[r²SCAN] ZnInGaO4 (space group R3m), zirconium on the zinc site, ordered approximant, net defect charge +2 e: Zr off-centering distance d_off = 0.03 Å